First-principles data

MnInSn2Se5 [No. 36], tin-119 Mössbauer spectra
functional: r²SCAN+rVV10
mean isomer shift against CaSnO3 or SnO2: 3.39 mm/s

SmZnSn [No. 194]
functional: r²SCAN
field gradient Vzz (Zn): 1.70 ×10²¹ V/m²
field gradient's asymmetry (Zn): 0.00
quadrupole coupling size (Zn): 5.02 MHz
highest NQR line (Zn): 1.51 MHz
field gradient Vzz (Sn): -4.74 ×10²¹ V/m²
field gradient's asymmetry (Sn): 0.00

MnTi2S4 [No. 12]
functional: HSE06
calculated least direct gap: 1.00 eV

Bi3ScO6 [No. 148]
functional: r²SCAN
field gradient Vzz (Bi): -34.2 ×10²¹ V/m²
field gradient's asymmetry (Bi): 0.96
quadrupole coupling size (Bi): 349 MHz
highest NQR line (Bi): 53.5 MHz

Rb4VTe4 [No. 137]
functional: r²SCAN+rVV10
formation energy: -1.0 eV/atom

Ag8SeCl6 [No. 148]
functional: r²SCAN
electron density of states mass: 0.24 m_e
effective density of conduction states at 300 K: 2.9e+18 per cm³
distance to the next conduction band: 3.11 eV
hole mass: 2.3 m_e
hole density of states mass: 5.8 m_e
effective density of valence states at 300 K: 3.5e+20 per cm³

HfNi5P4 [No. 71]
functional: r²SCAN
states at the Fermi level: 0.49 per eV per atom

Tl2CuPdCl6 [I4/mmm]
functional: HSE06
calculated band gap: 0.0 eV